Calculated properties

formula  space group  functional  remark  polycrystalline transverse sound velocity [km/s]  Debye temperature ΘD from the average sound velocity [K]
TaAgPd  Ama2  r2SCAN  -  2.033  269.3
Ba3Pt2AuAs3  R32  PBEsol  -  1.842  207.8
CrSn2  P6_222  PBEsol  not the ground state  1.998  245.4
Sn2SiGe3  Cm  PBEsol  -  2.715  302.7
Mg4CdZnO6  P-3m1  PBEsol  -  4.167  640.2
Mg2Zn3Se3S2  Cm  PBEsol  -  2.389  282.9
Zr4Ta4AgAu3  I4mm  EAM (force field)  doubtful: it relaxed to a cell whose proportions differ from the given one's by over 8%  1.771  219.9
HgZn3Te4  Cm  PBEsol  -  1.782  192.2
MgCd3SeTe3  Amm2  r2SCAN  -  1.656  172.4
Sc3Ir3Co3Al2In  Imm2  PET-OMat-S (machine-learned potential)  -  2.780  375.1
YCuSnS3  P2_1/m  r2SCAN  -  2.220  262.5
W3S8O  Cmmm  PBEsol  -  3.183  355.9
RbSnGaF6  P1  r2SCAN  doubtful  1.775  231.8
Ca3Pd6SnPb2  Immm  MACE-MPA-0 (machine-learned potential)  -  1.440  177.1
Pb2SrS3  Immm  SOGGA11  -  2.127  235.5
Ga2AlAsS3  Cm  PBEsol  -  2.632  309.5
GaIn2P3  Imm2  PBEsol  -  2.854  330.4
SrNb2S6  C2/m  PBEsol  -  2.039  233.1
PbSi5C6  Pmm2  PBEsol  -  5.491  801.9
Sr2CaMoO6  C2/m  PBEsol  -  3.176  443.7
Cu2ZnGeTeSe3  P1  SevenNet-l3i5 (machine-learned potential)  -  1.902  221.1
SrBiS2Cl  C2/m  HSE06  -  1.396  150.7
Pd2SO  Fmmm  PET-OMAD-S (machine-learned potential)  -  1.734  237.2
In2Al4P5As  P3m1  PBEsol  -  3.342  393.3